Simulation summary

According to r2SCAN+rVV10, (cyclopentadienyl)tris(dimethylamido)hafnium adsorbed on amorphous SiO2 with 4.1 F per nm² (1.45 nm² cell) (remark: not checked against measurements; one patch of a glass that a learned potential made; the slab has a lower form) has a molecular E_ads, negative for exothermic adsorption of -0.89 eV. At the HSE06-D3(BJ)//r2SCAN+rVV10 level, RuO4 adsorbed on a full inhibitor layer of butanal (bound by butanal → C4H8O*; 0.9 per nm²) on NH₂/NH-terminated amorphous Si₃N₄ (4.3 NH₂/nm², 4.3 NH/nm²) (1.16 nm² cell) (remark: not checked against measurements; one patch of a glass that a learned potential made; the slab has a lower form) shows a molecular E_ads, negative for exothermic adsorption of -0.73 eV. According to optB88-vdW//r2SCAN+rVV10, AlCl3 adsorbed on a full inhibitor layer of aniline (bound by aniline → C6H6N* + ½ H2; 2.0 per nm²) on bare W(110) (1.48 nm² cell) (remark: not checked against measurements) has a molecular E_ads, negative for exothermic adsorption of -2.50 eV.